First-principles data

r2SCAN on HSE06 geometries gives a Se substitutional on O (Se_O) in low quartz (silicon(IV) oxide) (charge -1, spin 1/2, about C1 symmetry, nucleus: O with 2 Si at 1.61 to 1.62 Å, 4.97 Å from the atom with the most spin) (remark: this charge is never the stable one) a quadrupolar coupling constant χ of oxygen-17 of -5.60 MHz and a spin density integrated over the atom's Voronoi cell of 0.018 electrons.
r2SCAN on HSE06 geometries predicts that the H-Al pair (H_i–Al_Hf) in m-hafnium(IV) oxide (charge +1, spin 1/2, about C1 symmetry, nucleus: O with 1 Al at 1.99 Å and 3 Hf at 2.21 to 2.61 Å, 2.47 Å from the atom with the most spin) (remark: a lower, rearranged state exists) has a quadrupolar coupling constant χ of oxygen-17 of -2.30 MHz and a spin density integrated over the atom's Voronoi cell of 0.132 electrons.
r2SCAN on HSE06 geometries gives a vacancy of Al in θ-Al2O3 (space group C2/m) (charge +1, spin 1, on the Al site with 4 O at a mean 1.77 Å, about C1 symmetry, nucleus: O with 4 Al at 1.81 to 2.03 Å, 2.65 Å from the atom with the most spin) (remark: the state is in doubt) a quadrupolar coupling constant χ of oxygen-17 of -1.06 MHz and a spin density integrated over the atom's Voronoi cell of 0.032 electrons.